First-principles data

an O vacancy with added NH near the interface of amorphous SiO2 on amorphous InGaZnO4 (model 2) (1.2 Å into the amorphous InGaZnO4 from interface 1) was studied in HISS (remark: one site in one model; the defect moves or rebonds away from this site; a nearby site is lower; a lower structure may be missing; not checked against measurements), where its E_bind(NH) (relative to the isolated radical, Fermi energy at the VBM of amorphous InGaZnO4, positive if exothermic) equals -0.58 eV and its energy released on attaching a gas-phase NH radical with EF midway between the VBM and CBM of amorphous InGaZnO4 equals 1.92 eV.
Within r²SCAN, an O vacancy with added NH near the a-Al2O3/a-InGaZnO4 interface (5.1 Å into the amorphous Al2O3 from interface 1) (remark: one site in one model; the passivant doesn't stay bonded at the defect; not checked against measurements) is found to have a binding energy (positive if bound) relative to a free NH radical, charge +1 before and after of 4.22 eV.